A surface Hf atom (bonded to 7 O; 1.9 Å below the adsorbate-free surface's top heavy atom) beside reacted ClF3 (split into ClF2 (on Hf) and F (on Hf)) on hydroxylated (-111) surface of monoclinic HfO2 with 2.3 terminal and 2.3 bridging OH groups per nm² (coverage 0.76 per nm²) was studied in HSE06 ΔSCF on r2SCAN+rVV10 geometries (remark: its lab check passed, but had no case like this; its calibration, in a metal, may not carry over; other products may be lower; less sure for a transition metal in a compound), where its core-level Hf 4f7/2 binding energy (from the vacuum level of the adsorbate-free surface, calibrated to one measured line) equals 21.47 eV.